Computed values

We ran r2SCAN on Cu₄MgCa₂Ge₃ in P-4m2, No. 115 and found that its plasma frequency is 4.98 eV, its rms Fermi velocity is 6.49 ×10⁵ m/s, its resistivity times mean free path is 13.7 ×10⁻¹⁶ Ω m², its lowest plasma frequency is 4.87 eV, its highest plasma frequency is 5.04 eV and its resistivity times mean free path along best axis is 13.2 ×10⁻¹⁶ Ω m².
When CrMo₃V₆ in P2₁/m, No. 11 is calculated with r2SCAN, the bulk modulus is 165 GPa.
When PdIrFe in P4/nmm, No. 129 is calculated with r2SCAN, the field gradient Vzz (Fe) is 1.95 ×10²¹ V/m², the field gradient's asymmetry (Fe) is 0.57, the field gradient Vzz (Pd) is 2.53 ×10²¹ V/m², the field gradient's asymmetry (Pd) is 0.18, the quadrupole coupling size (Pd) is 40.4 MHz and the highest NQR line (Pd) is 12.0 MHz.
When BaFe(SeO4)2 in P-1 is calculated with r2SCAN+U, the elastic constant (C44) is 35.0 GPa, the elastic constant (C55) is 31.0 GPa, the elastic constant (C66) is 31.6 GPa, the elastic constant (C14) is 13.9 GPa, the elastic constant (C15) is -0.9 GPa and the elastic constant (C16) is -1.2 GPa.